compound & symmetry & case & method & remark & result \\
\hline
ordered Ga$_{0.875}$Al$_{0.125}$As & F-43m, No. 216 & Pt$_{\mathrm{Ga}}$, ordered-alloy cell, site 4a, As coordination number 4, mean distance to these As atoms 2.46 Å, with elemental reference states as the atomic chemical potentials & r2SCAN with HSE06 band edges & not checked against measurements & formation energy for E$_F$ in the middle of the band gap 1.90 eV; stable charge state q at midgap E$_F$ 0.00 e \\
protolytic elimination of HF from Ta(CH$_3$O)$_2$F$_3$ + CH$_3$OH to form Ta(CH$_3$O)$_3$F$_2$ in the gas phase & - & - & ωB97X-D3(BJ) & - & ΔS$_r$(T = 298 K, P = 1 bar) -20.9 J/(mol K); zero-point energy correction to the reaction enthalpy -5.9 kJ mol⁻¹ \\
RuTi & Pm-3m, No. 221 & vacancy-mediated migration of Zn, substituting for Ti, as a complex with a vacant Ti site & DFT-r2SCAN & not checked against measurements; may not be converged with the cell's size & binding energy of the solute–vacancy pair (positive values mean binding) -0.25 eV \\
a-In–Ga–Zn–O with cation ratio In:Ga:Zn = 2:1:2 & - & H atom (neighbours In at 1.92 Å (which has 5 O), In at 1.92 Å (4 O); nearest O at 2.52 and 2.71 Å) at an O vacancy holding one H (charge -1; as H on metal; the missing O was bonded to 3 In and 1 Ga; nearest metals Ga at 1.8 Å, In at 2.2 Å, In at 2.4 Å, In at 2.5 Å and Ga at 3.4 Å) & DFT-r2SCAN & such values missed their lab check, which had only other elements; a learned potential made the glass; it may ionize in a larger cell; metals trap two of the electrons, and in HSE06 such forms are almost never as stable as charge +1; the sign means little, as η is near 1 & ²H quadrupolar coupling constant (C_Q) -0.034 MHz; EFG asymmetry parameter η 0.92 \\
a-In-Zn-O (cation ratio In:Zn = 2:1) & - & In atom (bonded to 5 O; 3.16 Å from the defect) at interstitial H (charge +1; as a hydroxyl; nearest metals Zn at 2.3 Å, In at 2.6 Å, In at 2.7 Å, In at 2.8 Å and In at 3.0 Å) & DFT-r2SCAN & such values missed their lab check, which had only other elements; a learned potential made the glass & QCC C_Q for In-115 181 MHz; EFG asymmetry parameter η 0.52 \\
a-In-Ga-O (cation ratio In:Ga = 1:2) & - & In atom (neighbours O at 2.10, 2.12, 2.15 and 2.34 Å; H at 1.83 Å; nearest metal Ga at 3.02 Å; 1.83 Å from the defect) at an O vacancy with one H 2.4 Å away (charge 0; as H on metal; the missing O was bonded to 2 In and 1 Ga; the metals nearest to the vacant site are Ga at 1.7 Å, In at 2.0 Å, In at 2.6 Å, In at 3.1 Å and Ga at 3.5 Å) & LAK on r2SCAN geometries & not checked against measurements; a learned potential made the glass; the isotropic part lacks core polarization; this form is never the stable one in HSE06 & isotropic hyperfine parameter a for In-115 40.0 MHz; principal ¹¹⁵In hyperfine coupling constant of least magnitude 31.0 MHz; principal value of A(¹¹⁵In) with the second-largest magnitude 32.0 MHz; largest-magnitude principal value of the ¹¹⁵In hyperfine tensor 58.0 MHz \\
Si vacancy with N in place of C beside it near the interface of nitrided SiO2 on the polar faces of 4H-SiC & - & 4H-SiC (0001) Si-face/SiO$_2$ after nitridation, interface 1, 3.2 Å into the 4H-SiC & TASK & one site in one model; one charge is only metastable; includes a wider rearrangement of the stack; a broken-symmetry spin state; the same calculation in HSE06 missed its lab check & +1/0 CTL referenced to the 4H-SiC VBM -0.01 eV \\
HCOOH(ads) → CHOH(ads) + O(ads) on Ru(10-15) at a C$_2$H$_5$ precoverage of 5.9 nm⁻² & - & 1.35 nm² of surface per periodic cell & harmonic transition-state theory on r2SCAN+rVV10//rev-vdW-DF2 & the same calculation in rev-vdW-DF2 missed its lab check on clean surfaces' barriers; the layer has a lower arrangement that the search missed; the layer rearranges into a higher form than its reference, and a lower one may exist; the search may have missed a lower arrangement of the layer & log10 of the reactive uptake coefficient at 300 °C, excluding site blocking by the layer -7.5 \\
AlN & - & Ca$_{\mathrm{Al}}$–Ti$_{\mathrm{Al}}$ center, charge -1, spin 1/2, about Cs symmetry, nucleus: Ti with 4 N at 1.90 to 2.05 Å, part of the defect and with the most spin & PBEsol on HSE06 geometries & - & atomic spin population (Voronoi partitioning) 0.785 electrons \\
reaction Mo((CH3)3CN)2(N(CH3)2)2(g) + 4 SiH3Cl(g) → MoSi2(s) + (CH3)3CNH2(g) + CH3C(CH2)CH3(g) + 2 CH3NCH2(g) + 2 SiCl2(g) + 13/2 H2(g) + 1/2 N2(g) & - & - & RPBE//rev-vdW-DF2 & this method missed its lab check, putting depositions too far uphill & ΔE$_{elec}$ of reaction 2.62 eV; thermodynamic driving force as ΔG of reaction at 200 °C, each gas at 1 bar -3.04 eV; thermodynamic driving force as ΔG of reaction at 300 °C, each gas at 1 bar -4.08 eV; thermodynamic driving force as ΔG of reaction at 400 °C, each gas at 1 bar -5.14 eV \\
GaN & - & Re$_{\mathrm{Ga}}$, charge state +2, 2 unpaired electrons, free-carrier scattering neglected, defect concentration 1 × 10²⁰ cm⁻³, directionally averaged & r2SCAN + T-matrix and Boltzmann transport & this method missed its lab check on dopants that give free carriers; the defect's scattering is probably a little low; leaves out scattering by the defect's spin or reorientation & relative lowering of the 300 K lattice thermal conductivity 63 %; additional thermal resistivity at 300 K 7.0 m K/kW \\
Mn substituting for Co at the B20 CoSi(001)/Ti-terminated TiN(111) coincidence interface & - & 1 solute per 1.15 nm², 6:15 surface unit cell match, twist angle 0°, TiN strain 1.5% and -2.4% & RPBE & not checked against measurements; an idealized interface, with no sites tried inside the TiN; the interface was relaxed in a higher electronic state & energy change on moving the solute from a substitutional site in bulk CoSi to the most stable segregation site -0.40 eV \\